formula	space group	method	density of states within about 0.4 eV of the Fermi energy [states/eV per atom]
Al₆Ga₂N₄Sb₃As	#8	DFT (r2SCAN)	0.200